We ran HSE06@PBE on a sheet of PbSnI6 (R3) (2 layers) and found that its calculated band-gap energy is 1.45 eV.